Sr3Mg4Ge4 (space group Immm, no. 71) by r2SCAN -> interband onset 0.34 eV, sunlight absorbed by an opaque piece 52 %, daylight through a 10 nm film 17 %, width of hyperbolic range 0.00 eV, mean interband ε2 from 800 to 2500 nm 3.3
Ti4Mo3Rh (space group Pmmm, no. 47) by r2SCAN -> mean Bader basin volume (Ti) 10.2 Å³, mean Bader basin volume (Mo) 20.4 Å³, mean Bader basin volume (Rh) 21.1 Å³
Rb2CoPu3O12 (space group P-1) by r2SCAN+U -> nearest neighbours (Co–O) 1.83 Å, nearest neighbours (Pu–O) 1.83 Å, nearest neighbours (Rb–O) 2.92 Å
C11H10N2O2 (space group Cc, no. 9) by r2SCAN+rVV10 shifted to the HSE06 gap -> refractive index at long wavelengths 1.74, electronic permittivity 3.04, refractive index at 589 nm 1.78, birefringence at long wavelengths 0.132, birefringence at 589 nm 0.146, Abbe number 25
ordered Ta0.5Nb2.5Ru (space group I4/mmm, no. 139) by r2SCAN -> mean Bader charge (Ta) 0.02 e, mean Bader charge (Nb) 0.55 e, mean Bader charge (Ru) -1.38 e
CaPt2Ga2 (space group I4/mmm, no. 139) by r2SCAN -> mean Bader charge (Ca) 1.43 e, mean Bader charge (Pt) -0.93 e, mean Bader charge (Ga) 0.21 e
Hf2MnCo6 (space group Fmmm, no. 69) by r2SCAN -> net magnetic moment 1.2 μB/atom
HfCuZn2 (space group F-43m) by r2SCAN -> mean Bader charge (Hf) 1.43 e, mean Bader charge (Cu) -0.77 e, mean Bader charge (Zn) -0.33 e